First-principles data

When RuNbSrAs2 [No. 119] is calculated with DFT-r2SCAN, the lightness (L*) is 70, the colour parameter a* is 5, the colour coordinate b* is -4 and the CIELAB chroma C* is 6.
When Ag2Mg4Ba [No. 166] is calculated with DFT-r2SCAN, the lightness (L*) is 90, the colour parameter a* is -2, the colour coordinate b* is 0.00 and the CIELAB chroma C* is 2.
When Ga5In2Zn4 [No. 12] is calculated with DFT-r2SCAN, the lightness (L*) is 92, the colour parameter a* is 0.00, the colour coordinate b* is 0.00 and the CIELAB chroma C* is 0.00.
When Pd5Sc4La [No. 123] is calculated with DFT-r2SCAN, the lightness (L*) is 74, the colour parameter a* is 2, the colour coordinate b* is 15 and the CIELAB chroma C* is 15.
We ran DFT-r2SCAN on AuIrTa2 [No. 123] and found that its lightness (L*) is 78, its colour parameter a* is 1, its colour coordinate b* is 1 and its CIELAB chroma C* is 1.
When ScCrZn4 [F-43m] is calculated with DFT-r2SCAN, the lightness (L*) is 82, the colour parameter a* is 0.00, the colour coordinate b* is 10 and the CIELAB chroma C* is 10.
We ran DFT-r2SCAN on Co2AsTe [No. 187] and found that its lightness (L*) is 80, its colour parameter a* is -3, its colour coordinate b* is 13 and its CIELAB chroma C* is 13.
When Ru3NbP2 [No. 26] is calculated with DFT-r2SCAN, the lightness (L*) is 80, the colour parameter a* is -1, the colour coordinate b* is 3 and the CIELAB chroma C* is 3.